According to r2SCAN+rVV10, VSnS$_{2}$Se$_{2}$ (P$\bar{3}$m1, #164) has a density of states within about 0.4 eV of the Fermi level of 0.316 states/eV per atom, a spin polarisation near the Fermi level of 82.51 % and a largest spin moment on one atom of 1.374 μB.
According to HSEsol, palladium-site platinum in ScPd$_{2}$Zn$_{3}$ (P6/mmm, #191) (doped with 16.7% platinum) has a density of states within about 0.4 eV of the Fermi level of 0.449 states/eV per atom.
According to r2SCAN meta-GGA, a neutral iron vacancy in Yb$_{2}$FeS$_{4}$ (Fd$\bar{3}$m, #227) (simulation box of 28 atoms) (remark: 4f moments left out) has a density of states within about 0.4 eV of the Fermi level of 0.239 states/eV per atom, a spin polarisation near the Fermi level of -97.48 %, a net spin moment of the cell of 14 μB and a largest spin moment on one atom of 3.618 μB.
According to DFT (PBEsol), Ti$_{4}$ZnAl$_{11}$ (P4mm, #99) has a density of states within about 0.4 eV of the Fermi level of 0.366 states/eV per atom.
At the SG4 level, a neutral magnesium vacancy in Ba$_{3}$MgAg$_{3}$ (P$\bar{1}$, #2) (simulation box of 28 atoms) shows a density of states within about 0.4 eV of the Fermi level of 0.698 states/eV per atom.
According to r2SCAN meta-GGA, Y$_{5}$IrZn$_{4}$ (P4/mmm, #123) has a density of states within about 0.4 eV of the Fermi level of 0.662 states/eV per atom.
At the HSE06 hybrid DFT level, vanadium-site tungsten in V$_{2}$MoB$_{6}$ (P6/mmm, #191) (1 out of 6) shows a density of states within about 0.4 eV of the Fermi level of 0.312 states/eV per atom.
According to HSEsol, ruthenium-site silver (site 5 of 5) in Ru$_{5}$Co (P$\bar{3}$m1, #164) (doped with 10% silver) has a density of states within about 0.4 eV of the Fermi level of 0.585 states/eV per atom and a largest spin moment on one atom of 2.212 μB.
At the HSE06 hybrid DFT level, Ir substituting for Co in Co2NiAgAl4 (C2/m) (1 in 8) shows a density of states within about 0.4 eV of the Fermi level of 0.295 states/eV per atom.
According to r2SCAN meta-GGA, titanium-site manganese in TiPdSi (P$\bar{6}$2m, #189) (1 out of 9) has a density of states within about 0.4 eV of the Fermi level of 0.579 states/eV per atom, a spin polarisation near the Fermi level of 2.57 %, a net spin moment of the cell of 2.734 μB and a largest spin moment on one atom of 3.963 μB.
According to HSE12s, arsenic-site gallium in Ba$_{2}$Au$_{2}$SnAs (P$\bar{6}$m2, #187) (1 out of 4) has a density of states within about 0.4 eV of the Fermi level of 0.479 states/eV per atom.
At the mTASK level, RuRh$_{2}$Ga$_{3}$ (P$\bar{3}$m1, #164) shows a density of states within about 0.4 eV of the Fermi level of 0.200 states/eV per atom.
At the DFT (PBEsol) level, BaPtN (P4$_{2}$/mmc, #131) shows a density of states within about 0.4 eV of the Fermi level of 0.291 states/eV per atom.
According to HSE06 hybrid DFT, germanium-site aluminum (10-fold site) in HfTi$_{3}$Ge$_{2}$Si$_{6}$ (C2, #5) (1 out of 6) has a density of states within about 0.4 eV of the Fermi level of 0.295 states/eV per atom.
At the r2SCAN+rVV10 level, a neutral tellurium vacancy (site 3 of 4) in NbMo$_{2}$Se$_{2}$Te$_{4}$ (P3m1, #156) (simulation box of 36 atoms) (remark: doubtful: the cells may differ in a second way, such as a distortion that only some of them made, so their differences needn't come from the stated change) shows a density of states within about 0.4 eV of the Fermi level of 0.424 states/eV per atom.
According to DFT-LDA, TiCoSi$_{4}$ (R$\bar{3}$m, #166) has a density of states within about 0.4 eV of the Fermi level of 0.346 states/eV per atom.
At the r2SCAN meta-GGA level, ZrTa$_{5}$Ir$_{2}$ (P$\bar{4}$m2, #115) shows a density of states within about 0.4 eV of the Fermi level of 0.502 states/eV per atom and an energy of mixing from Zr3Ir and Ta3Ir in the Pm-3n structure of 20.64 meV/atom.
According to r2SCAN meta-GGA, hydrogen-site fluorine (1-fold site) in Ca$_{4}$Rh$_{3}$H$_{12}$ (Im$\bar{3}$m, #229) (1 out of 24) (remark: doubtful) has a density of states within about 0.4 eV of the Fermi level of 0.137 states/eV per atom.
According to HSE06 hybrid DFT, aluminum-site magnesium in In$_{2}$AlSb$_{3}$ (P1, #1) (1 out of 6) has a density of states within about 0.4 eV of the Fermi level of 0.342 states/eV per atom.
According to DFT-LDA, TiCrN (P4/nmm, #129) has a density of states within about 0.4 eV of the Fermi level of 0.552 states/eV per atom.
According to BEEF-vdW, NiAs-type ZrTe (P63/mmc) has a density of states within about 0.4 eV of the Fermi level of 0.468 states/eV per atom.
At the HSE06 hybrid DFT level, a neutral carbon interstitial in Zn$_{3}$GeSb$_{4}$ (I$\bar{4}$2m, #121) (simulation box of 32 atoms) shows a density of states within about 0.4 eV of the Fermi level of 0.285 states/eV per atom.
According to HSE06 hybrid DFT, Ti$_{3}$Ta$_{2}$NbRu$_{6}$ (Fmm2, #42) has a density of states within about 0.4 eV of the Fermi level of 0.686 states/eV per atom.
According to HSE06 hybrid DFT, Ni substituting for Au (12-fold site) in Au6Ag (P4/mmm) (1 in 24) has a density of states within about 0.4 eV of the Fermi level of 0.259 states/eV per atom.